Calculated properties

Formula; System; Theory; Remark; Result
bare Mo(110); "AlCl3 adsorbed on a full inhibitor layer of butanethiol (bound by BuSH → C4H9S* + ½ H2; 5.9 per nm²), less one molecule per cell,, 1.54 nm² cell"; transition-state theory on optB88-vdW//r2SCAN+rVV10; "not checked against measurements; it binds more strongly between the inhibitors; with estimated vibrations"; "Arrhenius activation energy of molecular desorption (250 °C) 0.57 eV; log10 of the rate constant of molecular desorption in s⁻¹ (150 °C) 10.1; log10 of the rate constant of molecular desorption in s⁻¹ (250 °C) 11.4; log10 of the rate constant of molecular desorption in s⁻¹ (350 °C) 12.3"
OH-terminated amorphous Al2O3 (7.2 OH nm⁻²); "bis(acetylacetonato)dioxomolybdenum adsorbed on a full inhibitor layer of (dimethylamino)trimethylsilane (bound by SiMe3(NMe2) + H* → SiC3H9* + C2H7N; 2.7 per nm²), less one molecule per cell,, 1.11 nm² cell"; transition-state theory on optB88-vdW//r2SCAN+rVV10; "not checked against measurements; crowded by its periodic images; one patch of a glass that a learned potential made; the slab has a lower form; with estimated vibrations"; "Arrhenius activation energy of molecular desorption (250 °C) 1.78 eV; log10 of the rate constant of molecular desorption in s⁻¹ (150 °C) -0.5; log10 of the rate constant of molecular desorption in s⁻¹ (250 °C) 3.6; log10 of the rate constant of molecular desorption in s⁻¹ (350 °C) 6.3"
OH-terminated amorphous SiO2 (4.1 OH nm⁻²); "(cyclopentadienyl)tris(dimethylamido)zirconium adsorbed on a full inhibitor layer of (dimethylamino)trimethylsilane (bound by SiMe3(NMe2) + H* → SiC3H9* + C2H7N; 2.8 per nm²), less one molecule per cell,, 1.45 nm² cell"; transition-state theory on optB88-vdW//r2SCAN+rVV10; "not checked against measurements; one patch of a glass that a learned potential made; the slab has a lower form; with estimated vibrations"; "Arrhenius activation energy of molecular desorption (250 °C) 0.92 eV; log10 of the rate constant of molecular desorption in s⁻¹ (150 °C) 8.0; log10 of the rate constant of molecular desorption in s⁻¹ (250 °C) 10.1; log10 of the rate constant of molecular desorption in s⁻¹ (350 °C) 11.5"
pristine W(110); "MoCl5 adsorbed on a full inhibitor layer of butylsilane (bound by SiH3(nBu) → SiC4H11* + ½ H2; 4.7 per nm²), less one molecule per cell,, 1.48 nm² cell"; transition-state theory on rev-vdW-DF2//r2SCAN+rVV10; "not checked against measurements; the adsorbed precursor is ionized, so this holds only at about one per cell; the reference layer relaxed to a lower form; with estimated vibrations"; "Arrhenius activation energy of molecular desorption (400 °C) 1.51 eV; log10 of the rate constant of molecular desorption in s⁻¹ (250 °C) 2.3; log10 of the rate constant of molecular desorption in s⁻¹ (400 °C) 5.6; log10 of the rate constant of molecular desorption in s⁻¹ (550 °C) 7.6"
bare TiN(100); "RuO4 adsorbed on a full inhibitor layer of butanoic acid (bound by nPrCOOH → C4H7O2* + ½ H2; 5.6 per nm²), 1.78 nm² cell"; transition-state theory on rev-vdW-DF2//r2SCAN+rVV10; "not checked against measurements; each molecule is taken to wait as the bound ion; its electronic state is in doubt; the adsorbed precursor is ionized, so this holds only at about one per cell; with estimated vibrations"; "Arrhenius activation energy of molecular desorption (250 °C) 0.87 eV; log10 of the rate constant of molecular desorption in s⁻¹ (150 °C) 5.0; log10 of the rate constant of molecular desorption in s⁻¹ (250 °C) 7.0; log10 of the rate constant of molecular desorption in s⁻¹ (350 °C) 8.4"
pristine Ru(0001); "dicobalt hexacarbonyl tert-butylacetylene adsorbed on a full inhibitor layer of (dimethylamino)trimethylsilane (bound by SiMe3(NMe2) → SiC5H14N* + ½ H2; 1.9 per nm²), less one molecule per cell,, 1.57 nm² cell"; transition-state theory on optB88-vdW//r2SCAN+rVV10; "not checked against measurements; with estimated vibrations"; "Arrhenius activation energy of molecular desorption (250 °C) 6.38 eV; log10 of the rate constant of molecular desorption in s⁻¹ (150 °C) -53.4; log10 of the rate constant of molecular desorption in s⁻¹ (250 °C) -38.8; log10 of the rate constant of molecular desorption in s⁻¹ (350 °C) -29.0"
bare WC(0001) with an outermost W layer; "bis(ethylcyclopentadienyl)ruthenium adsorbed on a full inhibitor layer of (dimethylamino)trimethylsilane (bound by SiMe3(NMe2) → SiC4H12N* + CH3*; 1.1 per nm²), 0.88 nm² cell"; transition-state theory on optB88-vdW//r2SCAN+rVV10; "not checked against measurements; crowded by its periodic images; with estimated vibrations"; "Arrhenius activation energy of molecular desorption (250 °C) 1.07 eV; log10 of the rate constant of molecular desorption in s⁻¹ (150 °C) 5.4; log10 of the rate constant of molecular desorption in s⁻¹ (250 °C) 7.9; log10 of the rate constant of molecular desorption in s⁻¹ (350 °C) 9.5"
OH-terminated amorphous HfO2 (6.7 OH nm⁻²); "dimethylbis(methylcyclopentadienyl)hafnium adsorbed on a full inhibitor layer of acetylacetone (enol) (bound by Hacac + OH* → C5H7O2* + H2O; 3.3 per nm²), less one molecule per cell,, 1.19 nm² cell"; transition-state theory on ωB97M-V//r2SCAN+rVV10; "not checked against measurements; one patch of a glass that a learned potential made; with estimated vibrations"; "Arrhenius activation energy of molecular desorption (250 °C) 0.70 eV; log10 of the rate constant of molecular desorption in s⁻¹ (150 °C) 10.0; log10 of the rate constant of molecular desorption in s⁻¹ (250 °C) 11.6; log10 of the rate constant of molecular desorption in s⁻¹ (350 °C) 12.7"
amorphous MoO3 with 4.1 × 10¹⁴ OH/cm² (model of Mo native oxide); "H2O adsorbed on a full inhibitor layer of 3-hexyne (bound by hexyne + H* → C6H11*; 2.7 per nm²), 1.46 nm² cell"; transition-state theory on rev-vdW-DF2//r2SCAN+rVV10; "r2SCAN+rVV10 missed its lab check on layers' densities and losses; one patch of a glass that a learned potential made"; "Arrhenius activation energy of molecular desorption (250 °C) 0.70 eV; log10 of the rate constant of molecular desorption in s⁻¹ (150 °C) 8.2; log10 of the rate constant of molecular desorption in s⁻¹ (250 °C) 9.8; log10 of the rate constant of molecular desorption in s⁻¹ (350 °C) 10.9; log10 of the rate constant of molecular desorption in s⁻¹ (450 °C) 11.6"
Ge(100) (2×1) reconstructed surface with every dimer atom capped by one H; Si2H6 adsorbed, 1.28 nm² cell; transition-state theory on HSE06-D3(BJ)//r2SCAN+rVV10; not checked against measurements; "Arrhenius activation energy of molecular desorption (250 °C) 0.45 eV; log10 of the rate constant of molecular desorption in s⁻¹ (150 °C) 10.1; log10 of the rate constant of molecular desorption in s⁻¹ (250 °C) 11.1; log10 of the rate constant of molecular desorption in s⁻¹ (350 °C) 11.8; log10 of the rate constant of molecular desorption in s⁻¹ (450 °C) 12.3"
OH-terminated amorphous Ta2O5 (4.7 OH nm⁻²); "MoCl5 adsorbed on a full inhibitor layer of trimethoxy(propyl)silane (bound by Si(nPr)(OMe)3 + H* → SiC5H13O2* + CH4O; 1.6 per nm²), 1.27 nm² cell"; transition-state theory on HSE06-D3(BJ)//r2SCAN+rVV10; "not checked against measurements; one patch of a glass that a learned potential made; the slab has a lower form; with estimated vibrations"; "Arrhenius activation energy of molecular desorption (400 °C) 1.27 eV; log10 of the rate constant of molecular desorption in s⁻¹ (250 °C) 5.4; log10 of the rate constant of molecular desorption in s⁻¹ (400 °C) 8.1; log10 of the rate constant of molecular desorption in s⁻¹ (550 °C) 9.8"
amorphous-like RuO2 layer on Ru(0001) with 3.8 surface OH per nm² (modelling Ru's native oxide); "H2O adsorbed on a full inhibitor layer of butanethiol (bound by BuSH + OH* → C4H9S* + H2O; 3.8 per nm²), 1.57 nm² cell"; transition-state theory on r2SCAN+rVV10; "this method missed its lab check on layers' densities and losses; its electronic state is in doubt; one patch of a glass that a learned potential made"; "Arrhenius activation energy of molecular desorption (250 °C) 0.87 eV; log10 of the prefactor of molecular desorption in s⁻¹ (250 °C) 17.3; log10 of the rate constant of molecular desorption in s⁻¹ (150 °C) 6.9; log10 of the rate constant of molecular desorption in s⁻¹ (250 °C) 8.9; log10 of the rate constant of molecular desorption in s⁻¹ (350 °C) 10.2; log10 of the rate constant of molecular desorption in s⁻¹ (450 °C) 11.2"
bare Pt(111); "tetrakis(dimethylamido)hafnium adsorbed on a full inhibitor layer of pyridine (bound by pyridine → C5H4N* + ½ H2; 4.2 per nm²), less one molecule per cell,, 1.67 nm² cell"; transition-state theory on optB88-vdW//r2SCAN+rVV10; "not checked against measurements; with estimated vibrations"; "Arrhenius activation energy of molecular desorption (250 °C) 0.96 eV; log10 of the rate constant of molecular desorption in s⁻¹ (150 °C) 7.6; log10 of the rate constant of molecular desorption in s⁻¹ (250 °C) 9.9; log10 of the rate constant of molecular desorption in s⁻¹ (350 °C) 11.3"
pristine Cu(111); "dicarbonyl(cyclopentadienyl)cobalt adsorbed on a full inhibitor layer of acetylacetone (enol) (bound by Hacac → C5H7O2* + ½ H2; 2.7 per nm²), less one molecule per cell,, 1.48 nm² cell"; transition-state theory on optB88-vdW//r2SCAN+rVV10; "not checked against measurements; the inhibitors move aside, over an unknown barrier; with estimated vibrations"; "Arrhenius activation energy of molecular desorption (250 °C) 1.01 eV; log10 of the rate constant of molecular desorption in s⁻¹ (150 °C) 5.6; log10 of the rate constant of molecular desorption in s⁻¹ (250 °C) 7.9; log10 of the rate constant of molecular desorption in s⁻¹ (350 °C) 9.5"
pristine Rh(111); "HfCl4 adsorbed on a full inhibitor layer of aniline (bound by aniline → C6H6N* + ½ H2; 3.0 per nm²), 0.99 nm² cell"; transition-state theory on r2SCAN+rVV10; "not checked against measurements; r2SCAN+rVV10's magnetism here may be an artefact; with estimated vibrations"; "Arrhenius activation energy of molecular desorption (250 °C) 1.00 eV; log10 of the prefactor of molecular desorption in s⁻¹ (250 °C) 17.5; log10 of the rate constant of molecular desorption in s⁻¹ (150 °C) 5.6; log10 of the rate constant of molecular desorption in s⁻¹ (250 °C) 7.9; log10 of the rate constant of molecular desorption in s⁻¹ (350 °C) 9.4"
bare cubic TaN(100), distorted; "HfCl4 adsorbed on a full inhibitor layer of 3-hexyne (bound by hexyne → C6H9* + ½ H2; 3.2 per nm²), less one molecule per cell,, 1.54 nm² cell"; transition-state theory on r2SCAN+rVV10; "not checked against measurements; it binds more strongly between the inhibitors; its electronic state is in doubt; the ideal slab's distortion is peculiar to this cell; with estimated vibrations"; "Arrhenius activation energy of molecular desorption (250 °C) 1.11 eV; log10 of the prefactor of molecular desorption in s⁻¹ (250 °C) 18.0; log10 of the rate constant of molecular desorption in s⁻¹ (150 °C) 4.8; log10 of the rate constant of molecular desorption in s⁻¹ (250 °C) 7.3; log10 of the rate constant of molecular desorption in s⁻¹ (350 °C) 9.0"